Simulation summary

Crystal & Space group & System & Method & Calculated electronic band gap [eV] \\
\hline
Ga2Al2SbAs3 & Fmm2 & +5.4% shear strain between [001] and [010] & HSE06@PBE & 1.0 \\